Simulation summary

* α-cristobalite SiO2(101) surface with 4.9 Si-H groups per nm², tricarbonyl(trimethylenemethane)ruthenium adsorbed, 1.63 nm² supercell, gas pressure 10 Pa: transition-state theory on HSE06-D3(BJ)//r2SCAN+rVV10 (remark: not checked against measurements) log10 θ_mol,eq (fractional, non-reactive) at 250 °C -9.0